DFT results

Compound & Symmetry & Case & Theory & Remark & Result \\
\hline
Zn3Hg3Se2S2Te2 & Cm, #8 & - & DFT-HSE06 & - & computed band gap 0.89 eV \\
full-Heusler AlFeCo2 & - & In_Fe, 1 in every 8 substituted & HSEsol & - & density of states N(E) averaged over approximately EF ± 0.4 eV 0.355 states/eV per atom; DOS spin polarization near EF -20.78 %; total spin magnetic moment of the cell 39.3 Bohr magnetons; maximum site-projected spin moment 3.199 Bohr magnetons \\
InHf2N & R3m, #160 & - & DFT-HSE06 & - & density of states N(E) averaged over approximately EF ± 0.4 eV 0.296 states/eV per atom \\
Al3InO6 & Cm, #8 & - & MACE-MPA-0 (machine-learned potential) & - & formation energy per atom -2.66 eV per atom \\
Zr2Rh2In & P4/mbm & (100) surface, 3.7 Å film & optB88-vdW & doubtful: it includes the strain energy of another functional's geometry & specific surface energy 1.96 J/m2 \\
Ag3AuSc2 & P4mm, #99 & In_Au, 1 in every 4 substituted & DFT-r2SCAN & - & unit cell dimension a 3.548 Å; length of lattice vector c 8.919 Å; mean distance between the dopant and its 10 nearest neighbours 2.965 Å; change in cell volume per atom 1.241 % \\
InSiTe3 & P-31m & - & DFT (LDA) & - & computed widest gap in the density of states around EF 0.314 eV; computed energy of the lowest unoccupied state relative to the highest occupied state 0.314 eV \\
Al2Ru3Mo & Cmmm, #65 & - & MACE-MPA-0 (machine-learned potential) & - & Voigt–Reuss–Hill shear modulus 120.7 GPa; modulus of elasticity (Hill average) 313.2 GPa; Γ-point frequency of the computational cell's topmost phonon branch 315.7 cm^-1; ν (Hill average) 0.297; longitudinal sound speed in the polycrystalline material 6.869 km s⁻¹; S-wave velocity of the polycrystalline material 3.689 km s⁻¹ \\
Al2Co10Mo2NbTa & Imm2, #44 & - & HISS & - & cell volume per atom 11.6 A^3/atom \\
NiIrScY & F-43m, #216 & (110) facet, 6.9 Å thick & MACE-MPA-0 (machine-learned potential) & - & specific surface energy 1.17 J/m2 \\
ZnSr2GeN & P2_1/m, #11 & - & DFT-r2SCAN & - & unit cell dimension a 7.164 Å; b-axis lattice constant 3.804 Å; length of lattice vector c 9.031 Å; volumetric mass density 4.674 g cm⁻³; mean nearest-neighbor separation 2.295 Å; β angle of the conventional unit cell 109.1 ° \\
FeMn4Ge3 & P-31m, #162 & Va_Mn (q = 0) (8-fold site), vs. pure elements, 32 atoms/cell & DFT-r2SCAN & - & E_form 1.15 eV \\